[DFT (LDA)] ordered Cd0.25Hg0.75Te [I-42m, no. 121], ε_biax = +1% in the (100) plane: theoretical Eg = 0.00 eV
[PET-OMat-S (machine-learned potential)] Sn2CoMg [Cmcm, no. 63]: enthalpy of formation = -0.10 eV/atom
[MACE-MPA-0 (machine-learned potential)] Cu4CaSrO6 [Pmm2, no. 25]: mean atomic volume = 13.2 Å3/atom
[hybrid DFT (HSE06)] NbAlCa2O6 [C2/m, no. 12]: mean atomic volume = 11.1 Å3/atom